[r2SCAN-D4/SMD//B3LYP-D4 with no outer waters] aqueous conversion of [In(C7H6N2)(H2O)5]³⁺ (octahedral, singlet, ligand bound by 1 ring N, protonated at ring N) to [In(C7H6N2)(H2O)6]³⁺ (pentagonal bipyramidal, singlet, ligand bound by 1 ring N, protonated at ring N), balanced by liquid water; ligand, in any protonation state: benzimidazole (remark: not checked against measurements): ΔG°(25 °C) = 18.2 kJ/mol